{"compound": "AsGa6P2Sb3 (10-10)", "space_group": "P31m, No. 157", "system": "thickness t = 12.5 Å", "method": "PBE", "average nearest-neighbour interatomic distance [Å]": 2.462, "height difference between the highest and lowest nuclei in the film [Å]": 11.47, "smallest interatomic separation [Å]": 2.329}
{"compound": "α-SSn", "space_group": "Pnma, No. 62", "system": "2D sheet, 1-layer slab", "method": "r2SCAN+rVV10", "EA [eV]": 3.1, "measured": "SSn (Pnma): electron affinity = 3.65 eV (single crystal, 300 K, XPS and IPES)"}
{"compound": "GaInAlN3", "space_group": "C2/m", "system": "(100) surface, 15.0 Å film", "method": "PBEsol", "average nearest-neighbour interatomic distance [Å]": 2.039, "height difference between the highest and lowest nuclei in the film [Å]": 14.47, "smallest interatomic separation [Å]": 1.909}
{"compound": "MgHgZnS3 (magnesium mercury zinc sulfide)", "space_group": "P3m1, No. 156", "system": "(11-20)-oriented surface, thickness t = 6.0 Å", "method": "PBEsol", "ionization potential (IP) [eV]": 5.9}
{"compound": "Mn4Sb3As", "space_group": "P-6m2", "method": "PET-OMat-S (machine-learned potential)", "enthalpy of formation [eV per atom]": -0.1}
{"compound": "CaScPt4 intermetallic", "space_group": "F-43m, No. 216", "method": "LDA", "electronic density of states near the Fermi level (within about 0.4 eV) [states/eV per atom]": 0.666}
{"compound": "millerite (NiS)", "space_group": "R3m", "system": "(11-20) surface, 14.1 Å film", "method": "SevenNet-l3i5 (machine-learned potential)", "γ_surf [J m⁻²]": 0.3}
{"compound": "In2GaAlSb4", "space_group": "P-4m2", "system": "Sn substituting for Sb (next to 2 Al and 2 In), 25% Sn", "method": "PBEsol", "cell parameter a [Å]": 4.419, "cell parameter along the c axis [Å]": 12.99, "average nearest-neighbor distance at the 4-coordinate dopant site [Å]": 2.767, "relative variation of the volume per atom [%]": 0.104}